DFT results

r2SCAN gives cubic Pb3CaTe4 (space group Pm-3m, No. 221) (temperature: 300, doping: 20) a complexity factor with 10²⁰ electrons per cm³ at 300 K of 1.7, a ratio of the best axis's peak power factor with electrons at 300 K to the worst axis's at that doping of 1.0, a complexity factor with 10²⁰ holes per cm³ at 300 K of 6.2 and a ratio of the best axis's peak power factor with holes at 300 K to the worst axis's at that doping of 1.0.

r²SCAN+rVV10, against HSE06's band edges gives a germanium substitutional on tellurium in cubic Cd4Te3Se (space group P-43m, No. 215) a defect's donor level, below the conduction-band bottom of 1.26 eV, a defect's acceptor level, above the valence-band top of 0.67 eV and a defect's deepest level, from the nearer band edge of 0.67 eV.

r²SCAN+rVV10 predicts that cubic MgY2Se4(100) surface (space group Fd-3m, No. 227) has a surface energy of 0.7 J/m2.

r2SCAN gives Er3CuGa3 (space group C2/m) a volume of 21 Å³/atom.

r2SCAN gives tetragonal Au5MgNa (space group I-4m2, No. 119) a volume of 19 Å³/atom.

r2SCAN gives kagome FeGe(10-13) surface a surface energy of 1.4 J/m2.

r²SCAN+rVV10 gives NiAs-type CuSn (space group P63/mmc) (remark: with most of the surface rearranged) an elongation of the equilibrium shape of 1.15, a flatness of the equilibrium shape of 1, a mean surface energy of the equilibrium shape of 1.005 J/m², a formation energy of a 5 nm particle of 0.129 eV per atom and a sphericity of the equilibrium shape of 0.95.

HSEsol gives Ag4Zn7In4AsTe16 (space group I-4) a magnetic moment of 0.0 μB/atom.

r2SCAN predicts that tetragonal Pd2PuSi2 (space group I4/mmm, No. 139) has a formation energy of -0.8 eV/atom.

r2SCAN gives the (33-1) surface of MgZn2S3 (space group Cc) a surface energy of 0.6 J/m2.

r²SCAN+rVV10 predicts that tetragonal Bi2Y2K2S (space group I4/mmm, No. 139) has a magnetic moment of 0.0 μB/atom.

r²SCAN+rVV10 predicts that tetragonal AlAgSc2 (space group P4/mmm, No. 123) has a volume of 20 Å³/atom.